First-principles data

monoclinic SrZnB2O5 (No. 5)
functional: r2SCAN meta-GGA
energy spacing of the two uppermost valence bands: 0.49 eV

cubic Pd2AuBi (No. 225)
functional: r2SCAN meta-GGA
imaginary dielectric function ε_2 (interband only) at 3 eV: 15
imaginary dielectric function ε_2 (interband only) at 5 eV: 6.1

Lu5Ge3C (P63/mcm)
functional: r2SCAN meta-GGA
occupation n_5d per Lu atom: 2.1
occupation n_4f per Lu atom: 14
mean energy of the filled lutetium 4f states measured from the Fermi level: -4.62 eV
occupation n_4s per Ge atom: 1.3
mean energy of the filled germanium 4s states measured from the Fermi level: -8.42 eV
occupation n_4p per Ge atom: 3.1

triclinic C24H26N4Ni2O16 (No. 2)
functional: r2SCAN+rVV10
Bader volume averaged over N sites: 11.6 Å3
Bader volume averaged over H sites: 3.9 Å3
Bader volume averaged over Ni sites: 9.6 Å3
Bader volume averaged over C sites: 9.5 Å3
Bader volume averaged over O sites: 17.0 Å3

L12 MgAl3
functional: r2SCAN meta-GGA
Al 3p partial density of states at the Fermi level per eV per Al atom: 0.29

orthorhombic LiB6O9F (No. 33)
functional: r2SCAN meta-GGA
energy spacing of the two uppermost valence bands: 0.00 eV

CaMg14MnO16 (Pmmm)
functional: HSE06 hybrid DFT
theoretical E_g: 3.6 eV

hexagonal ThNiIn (No. 189)
functional: r2SCAN meta-GGA
K_0: 103 GPa